Computed values

At the transition-state theory on rev-vdW-DF2//r²SCAN+rVV10 level, the reaction SiH2CH3* + H* → SiH2* + CH4(g) (elimination from an adsorbed fragment; the group's CH3 leaves with the other site's H) at two bonded surface atoms (Si-SiH2CH3 and Si-H) on otherwise H-covered Si(110) (1.25 nm² cell) (remark: not checked against measurements) shows a log₁₀(k/s⁻¹) for barrier crossing at 400 °C of -6.1, a log₁₀(k/s⁻¹) for barrier crossing at 600 °C of -1.5, a log₁₀(k/s⁻¹) for barrier crossing at 800 °C of 1.3 and a log₁₀(k/s⁻¹) for barrier crossing at 1000 °C of 3.3.